First-principles data

[HSE06 on r2SCAN geometries] AlP:Se (F-43m, N_Se = 7.6×10²⁰ cm⁻³, 3.12% of P sites), periodic array of neutral dopants, at the undoped r2SCAN lattice, no spin-orbit coupling (remark: not checked against measurements): shift on doping of the lowest level into which the conduction band edge splits = -0.202 eV, spectral weight of the lowest level into which the conduction band edge splits = 33 %, shift on doping of the second-lowest level into which the conduction band edge splits = -0.003 eV, spectral weight of the second-lowest level into which the conduction band edge splits = 67 %
[HSE06 ΔSCF on r2SCAN+rVV10 geometries] clean β-Si3N4(0001) surface, O atom (bonded to C, and to Si of the surface; one of 2 alike) of intact adsorbed Mo(CO)6, coverage 0.67 per nm² (remark: its lab check passed, but had no case like this; the surface is metastable, as it has a lower form; at best metastable, as a reacted form is lower): core-level O 1s binding energy (from the vacuum level of the adsorbate-free surface, calibrated to one measured line) = 538.03 eV
[r2SCAN+rVV10] (Mg, Hf)-codoped AlN in the rocksalt structure (25% and 25% of cation sites, respectively), stress-free, one quasi-random Al24Mg12Hf12N48 cell (remark: this method missed its lab check): energy relative to the wurtzite phase = -44.4 meV per formula unit
[LAK on r2SCAN geometries] amorphous indium gallium zinc oxide with an atomic ratio of In:Ga:Zn = 3:2:1, In atom (bonded to 5 O; 3.59 Å from the defect) at interstitial H (charge -1; as a hydroxyl; nearest metals Ga at 2.3 Å, In at 2.3 Å, In at 2.6 Å, In at 2.9 Å and Ga at 2.9 Å) (remark: such values missed their lab check, which had only other elements; a learned potential made the glass; it may ionize in a larger cell; metals trap two of the electrons, and in HSE06 such forms are almost never as stable as charge +1): quadrupole coupling C_Q of ¹¹⁵In = 155 MHz